Computed values

At the GGA-PBE level, zinc-blende ZnSe ((111) plane strained biaxially by +2%) shows a min. optical phonon freq. at Γ (imag. as negative) of 182.4 cm^-1.